{"formula": "Ti-N cleavage by aqueous HF2⁻ etchant on surface-oxidized Ti nitride (surface cluster model Ti(OH)3-NHTi(OH)3)", "case": "3 added explicit waters, c(etchant) = 1 mol/L, via initial addition of the new group to the metal", "xc": "ωB97M-V/SMD//B3LYP-D4", "remark": "this method missed its lab check; the metal has fewer neighbors than in many solids, so may react far more easily than its film; the metal may hold too few waters; ωB97M-V's barriers on metals are below measured ones; forms with a further bridge, which can be much lower, were left out", "continuum solvation term of the activation Gibbs energy ΔG‡ at 25 °C [kJ mol⁻¹]": 43.8, "ΔZPVE term in ΔG‡ (25 °C) [kJ mol⁻¹]": -2.6, "thermal enthalpy term in the activation free energy at 25 °C [kJ mol⁻¹]": -2.3, "contribution of the entropy of activation to ΔG‡ at 25 °C (−TΔS‡) [kJ mol⁻¹]": 3.7}